Calculated properties

At the r²SCAN level, Cu migration by the vacancy mechanism in Ru2Al3 [I4/mmm] (on Ru's site, paired with a vacancy of Ru) (remark: this method missed its lab check; an upper bound) shows an activation energy of diffusion at a fixed vacancy concentration of 3.02 eV. At the r²SCAN level, vacancy-mediated antimony diffusion in NbC [Fm-3m] (on the Nb sublattice, in a pair with one Nb vacancy) (remark: this method missed its lab check) shows an activation energy of diffusion at a fixed vacancy concentration of 4.64 eV.